the Wannier-Mott model (on r2SCAN's masses and permittivity) gives K2Cu3S2Br in R-3m, No. 166 an exciton binding energy in the hydrogenic Wannier model of 0.216 eV and an exciton radius in the hydrogenic Wannier-Mott model of 7.6 Å.
the Wannier-Mott model (on r2SCAN's masses and permittivity) predicts that Y3Mg3N5 in P6_3/mmc, No. 194 has an exciton binding energy in the hydrogenic Wannier model of 0.091 eV and an exciton radius in the hydrogenic Wannier-Mott model of 11.6 Å.
the Wannier-Mott model (on r2SCAN's masses and permittivity) gives indium selenobromide in P2_1/c, No. 14 an exciton binding energy in the hydrogenic Wannier model of 0.097 eV and an exciton radius in the hydrogenic Wannier-Mott model of 13.6 Å.
the Wannier-Mott model (on r2SCAN's masses and permittivity) gives GaSeBr in Pnnm, No. 58 an exciton binding energy in the hydrogenic Wannier model of 0.123 eV and an exciton radius in the hydrogenic Wannier-Mott model of 11.6 Å.
the Wannier-Mott model (on r2SCAN's masses and permittivity) predicts that BaTiWO6 in Pmc2_1, No. 26 has an exciton binding energy in the hydrogenic Wannier model of 0.305 eV and an exciton radius in the hydrogenic Wannier-Mott model of 4.5 Å.